We ran HSE06 on Co(i) in alpha-Al2O3 (R-3c) (ground-state structure at each charge state q) (remark: the supercell may bias an open shell's anisotropy; not checked against measurements) and found that its ΔE_f (q = +1, E_F = E_VBM) at a hydrostatic volume change ΔV/V_0 = -1.5% is 251 meV, its ΔE_f (q = +1, E_F = E_VBM) at a hydrostatic volume change ΔV/V_0 = +1.5% is -242 meV, its ΔE_form (-2% biaxial strain, (001) plane, q = +1, E_F at VBM) is 408 meV, its ΔE_form (+2% biaxial strain, (001) plane, q = +1, E_F at VBM) is -180 meV, its ΔE_f (q = +1, E_F = E_VBM) at -1% strain under uniaxial stress along [100] is 72 meV and its ΔE_f (q = +1, E_F = E_VBM) at +1% strain under uniaxial stress along [100] is -32 meV.
We ran HSE06 on the As(Ge)-B(Ge) associate in Ge (ground-state structure at each charge state q) and found that its hydrostatic strain-induced shift in formation energy for charge state q = 0 at ΔV/V = -1.5% is -154 meV, its hydrostatic strain-induced shift in formation energy for charge state q = 0 at ΔV/V = +1.5% is 148 meV, its change in defect formation energy at -2% biaxial strain in the (001) plane, most favorable orientation, charge state 0 is -273 meV, its change in defect formation energy at +2% biaxial strain in the (001) plane, most favorable orientation, charge state 0 is 252 meV, its strain-induced shift in formation energy for the lowest-energy defect orientation, uniaxial stress along [110], -1% strain, q = 0 is -66 meV and its strain-induced shift in formation energy for the lowest-energy defect orientation, uniaxial stress along [110], +1% strain, q = 0 is 62 meV.
When the Cl(O)-Li(Ga) associate in β-Ga2O3 (ground-state structure at each charge state q) is calculated with HSE06 (remark: not checked against measurements), the ΔE_f (q = -1, E_F = E_VBM) at a hydrostatic volume change ΔV/V_0 = -1.5% is 132 meV, the ΔE_f (q = -1, E_F = E_VBM) at a hydrostatic volume change ΔV/V_0 = +1.5% is -135 meV, the ΔE_form (-2% biaxial strain, (001) plane, q = -1, E_F at VBM) is 201 meV, the ΔE_form (+2% biaxial strain, (001) plane, q = -1, E_F at VBM) is -325 meV, the ΔE_f (q = -1, E_F = E_VBM) at -1% strain under uniaxial stress along [100] is 8 meV and the ΔE_f (q = -1, E_F = E_VBM) at +1% strain under uniaxial stress along [100] is -12 meV.
When W(i) in Si (ground-state structure at each charge state q) is calculated with HSE06, the ΔE_f (q = +1, E_F = E_VBM) at a hydrostatic volume change ΔV/V_0 = -1.5% is 46 meV, the ΔE_f (q = +1, E_F = E_VBM) at a hydrostatic volume change ΔV/V_0 = +1.5% is -41 meV, the change in defect formation energy at -2% biaxial strain in the (001) plane, most favorable orientation, charge state +1, Fermi level at the VBM is 172 meV, the change in defect formation energy at +2% biaxial strain in the (001) plane, most favorable orientation, charge state +1, Fermi level at the VBM is 100 meV, the change in defect formation energy at -1% strain under uniaxial stress along [110] for charge state +1, most favorable orientation, Fermi level at the VBM is 88 meV and the change in defect formation energy at +1% strain under uniaxial stress along [110] for charge state +1, most favorable orientation, Fermi level at the VBM is 19 meV.